WCu$_2$Al in P4mm by GGA-PBEsol => elastic-constant Debye temperature T$_D$ 375.7 K
CsKCa$_2$P$_2$ in P4mm by SCAN => reciprocal of the direction-averaged inverse hole effective mass 0.843 m0
Cu$_2$SnTe$_3$ in Imm2, -1.6% isotropic strain within the (001) plane by r²SCAN => maximum first-shell bond length around tellurium 2.855 Å, (001) out-of-plane strain 1.875 %
Nb2CSb in R-3m by r²SCAN => volume per atom 16 Å³ per atom
CdHgZn$_2$Se$_4$ in Cm, +2% axial strain in the [100] direction by PET-MAD-S 1.6+D3(BJ) (machine-learned potential) => lowest optical phonon frequency at Γ (imaginary shown as negative) 24.32 1/cm
L12 Ni3Co in Pm-3m by GGA-PBEsol => volume per atom 10 Å³ per atom
Hf$_2$VC in P6$_3$/mmc by r2SCAN+D3(BJ) => mean density of states in a window of roughly ±0.2 eV centred on E$_F$ 0.765 states/eV per atom, spin polarization near the Fermi level 23.64 %, maximum site-projected spin moment 1.790 μB
CdMg$_2$STe$_2$ in C222 by r²SCAN => electron effective mass m* 0.16 m0